When Cu2SnSeTe2 (Cmc21) is calculated with PET-OMAD-S (machine-learned potential), the E_form is -0.13 eV atom⁻¹. When Ba3Au8Sn3 (C2/m) is calculated with GGA-PBEsol, the E_form is -0.56 eV atom⁻¹. When CuNiSc (I4mm, no. 107) is calculated with r²SCAN, the E_form is -0.27 eV atom⁻¹. We ran MACE-MPA-0 (machine-learned potential) on Co5Cr (Amm2, no. 38) and found that its E_form is 0.05 eV atom⁻¹. We ran r2SCAN+D3(BJ) on Sb2TeSe4 (C2/m, no. 12) and found that its E_form is -0.13 eV atom⁻¹. When YPo (Fm-3m) is calculated with r2SCAN+D3(BJ)-ATM+SOC (remark: doubtful: it includes the strain energy of another functional's geometry), the E_form is -1.03 eV atom⁻¹. When CrTi5Si2 (P-4m2, no. 115) is calculated with GGA-PBEsol, the E_form is -0.45 eV atom⁻¹. We ran r²SCAN on InY4SeS2 (I-4m2, no. 119) and found that its E_form is -1.78 eV atom⁻¹.